HSE12 predicts that β-tetrathiafulvalene (C6H4S4) (P = 1 GPa) has a computed energy gap of 2.8 eV.

r2SCAN meta-GGA predicts that PtPdSi2 (No. 11) ((010)-plane biaxial strain: +3.6%) (remark: doubtful) has an E_strain of 23.84 meV/atom.

r2SCAN meta-GGA gives Hf2TiVO8 (No. 71) a magnetic moment of 0.1 Bohr magnetons per atom.

Stillinger-Weber (force field) gives Hg4Zn3Se2Te5 (No. 160) ([1-100], [0001] shear strain component = +1.5%) an E_strain of 0.348 meV/atom and a shear stress of 0.249 GPa.